Compound & Space group & Case & experimental value & Functional & Result \\
\hline
AgUS3 & R3c, #161 & - & - & r²SCAN with independent particles and HSE06's gap & variation of the optical absorption onset with polarisation 0.06 eV; independent-particle electronic dielectric constant 11.09; photovoltaic efficiency limit for an absorber thickness of 30 nm 23.4 %; α(589 nm) 27.84 per μm \\
W15Te6Se10S14 & Cm & - & - & r²SCAN with independent particles and HSE06's gap & variation of the optical absorption onset with polarisation 0.38 eV; independent-particle electronic dielectric constant 12.57; photovoltaic efficiency limit for an absorber thickness of 500 nm 7.5 %; α(589 nm) 0.96 per μm \\
K3LiCuSiAs3 & P-6, #174 & - & - & r²SCAN with independent particles and HSE06's gap & variation of the optical absorption onset with polarisation 0.90 eV; independent-particle electronic dielectric constant 7.52; photovoltaic efficiency limit for an absorber thickness of 500 nm 11.8 %; α(589 nm) 17.66 per μm \\
Rb2HfO3 & P2_1, #4 & gap: HSE06, wavelength: 470, thickness: 500 & - & r²SCAN with independent particles and HSE06's gap & variation of the optical absorption onset with polarisation 0.26 eV; α(470 nm) 0.00 per μm; photovoltaic efficiency limit for an absorber thickness of 500 nm 0.0 %; independent-particle electronic dielectric constant 2.83; Abbe number (νd) 44.6 \\
MnPtO4 & P2/c, #13 & gap: own, wavelength: 589, thickness: 500 & - & r²SCAN+U with independent particles and r²SCAN+U's gap & variation of the optical absorption onset with polarisation 0.23 eV; α(589 nm) 19.74 per μm; photovoltaic efficiency limit for an absorber thickness of 500 nm 14.0 %; independent-particle electronic dielectric constant 10.97 \\
ScNbO4 & I-4m2, #119 & gap: HSE06, wavelength: 193, thickness: 500 & - & r²SCAN with independent particles and HSE06's gap & variation of the optical absorption onset with polarisation 1.07 eV; α(193 nm) 75.18 per μm; photovoltaic efficiency limit for an absorber thickness of 500 nm 0.2 %; independent-particle electronic dielectric constant 4.45; Abbe number (νd) 23.3 \\
KCdAs & P6_3/mmc, #194 & - & - & r²SCAN+rVV10 with independent particles and HSE06's gap & variation of the optical absorption onset with polarisation 1.51 eV; independent-particle electronic dielectric constant 10.64; photovoltaic efficiency limit for an absorber thickness of 500 nm 16.7 %; α(589 nm) 13.02 per μm \\
Lu2ZnS4 & R-3m, #166 & gap: HSE06, wavelength: 400, thickness: 500 & - & r²SCAN with independent particles and HSE06's gap & variation of the optical absorption onset with polarisation 0.11 eV; α(400 nm) 0.55 per μm; photovoltaic efficiency limit for an absorber thickness of 500 nm 8.5 %; independent-particle electronic dielectric constant 5.69 \\
Sc2WO6 & P2/c & gap: HSE06, wavelength: 589, thickness: 500 & - & r²SCAN with independent particles and HSE06's gap & variation of the optical absorption onset with polarisation 0.14 eV; α(589 nm) 0.00 per μm; photovoltaic efficiency limit for an absorber thickness of 500 nm 0.0 %; independent-particle electronic dielectric constant 4.90; Abbe number (νd) 27.9 \\
LiPdCrO4 & P4_122, #91 & gap: HSE06, wavelength: 589, thickness: 200 & - & r²SCAN+U with independent particles and HSE06's gap & variation of the optical absorption onset with polarisation 0.09 eV; α(589 nm) 0.00 per μm; photovoltaic efficiency limit for an absorber thickness of 200 nm 5.0 %; independent-particle electronic dielectric constant 5.76 \\
LiPr2FeO6 & P21/c & gap: own, wavelength: 633, thickness: 200 & - & r²SCAN with independent particles and r²SCAN's gap & variation of the optical absorption onset with polarisation 0.19 eV; α(633 nm) 19.08 per μm; photovoltaic efficiency limit for an absorber thickness of 200 nm 25.3 %; independent-particle electronic dielectric constant 7.36 \\
brookite (TiO2) & - & gap: HSE06, wavelength: 589, thickness: 500 & TiO2 (rutile, P42/mnm): electronic permittivity 7 & r²SCAN with independent particles and HSE06's gap & variation of the optical absorption onset with polarisation 0.32 eV; α(589 nm) 0.00 per μm; photovoltaic efficiency limit for an absorber thickness of 500 nm 0.0 %; independent-particle electronic dielectric constant 5.59; Abbe number (νd) 18.8 \\